Computed values

LaBiO4 (P21/c) by r2SCAN meta-GGA => bulk elastic modulus 125 GPa